First-principles data

CoGe$_{2}$ (cobalt digermanide) (Cmce) by DFT (r2SCAN) → percent change of axes for 1 percent of volume (a) 0.34, percent change of axes for 1 percent of volume (b) 0.33, percent change of axes for 1 percent of volume (c) 0.33